Computed values

[GGA-PBE] Ta2NbC3 (space group Immm), (001) surface, 9.4 Å film: DOS within ~0.2 eV of E_F = 0.405 states/eV per atom
[r²SCAN] Fe6Co5Ni (space group Cmmm), (010) surface, 17.8 Å film: DOS within ~0.2 eV of E_F = 0.598 states/eV per atom, electron spin polarization in an energy window around E_F = -52.50 %, maximum spin magnetic moment on a single atom = 3.162 μ_B
[GGA-PBEsol] CaBi2, slab cut parallel to the (001) plane, about 9 Å thick, with lanthanum in place of the outermost calcium (remark: doubtful): DOS within ~0.2 eV of E_F = 0.546 states/eV per atom
[GGA-PBEsol] B2 nickel monoaluminide, (110) surface, 12.1 Å slab: DOS within ~0.2 eV of E_F = 0.474 states/eV per atom
[GGA-PBE] YbZrSi2 (space group No. 38), (010) surface, 4.1 Å slab (remark: doubtful): DOS within ~0.2 eV of E_F = 0.815 states/eV per atom
[r²SCAN] Ni2ZnGa, slab cut parallel to the (110) plane, about 8 Å thick, with lead in place of the outermost gallium: DOS within ~0.2 eV of E_F = 0.562 states/eV per atom
[DFT-LDA] AgInCuSn (space group No. 31): DOS within ~0.2 eV of E_F = 0.353 states/eV per atom
[RPBE] LiIrGa2, slab cut parallel to the (110) plane, thickness: approx. 8 Å: DOS within ~0.2 eV of E_F = 0.399 states/eV per atom